Simulation summary

We ran PBEsol on HSE06 geometries on B on Si's site next to interstitial Li in alpha-quartz SiO2 [P3221] (charge -1, spin 1/2, about C1 symmetry, nucleus: O with 2 Si at 1.59 to 1.66 Å, 1.66 Å from the atom with the most spin) (remark: this charge is never the stable one) and found that its isotropic hyperfine parameter a for ¹⁷O is -28.9 MHz, its anisotropic part b of the ¹⁷O hyperfine interaction (A∥ = a_iso + 2b) is -3.07 MHz, its ¹⁷O CQ is -5.23 MHz and its atomic spin population (Voronoi partitioning) is 0.026 electrons.